Computed values

DFT-LDA predicts that HfSSe (space group P3m1, no. 156) has a theoretical smallest direct gap of 1.488 eV. HSE06 hybrid DFT gives calcium hexafluorosilicate (CaSiF6) (space group Fm-3m, no. 225) (on the lattice of CaTiF6) a theoretical smallest direct gap of 8.967 eV. HSE06 hybrid DFT predicts that Sc2InGaN4 (space group P4mm) has a theoretical smallest direct gap of 1.606 eV. HISS gives ordered Cd0.5Hg0.5S (space group R3m, no. 160) (at 6 GPa) a theoretical smallest direct gap of 1.602 eV.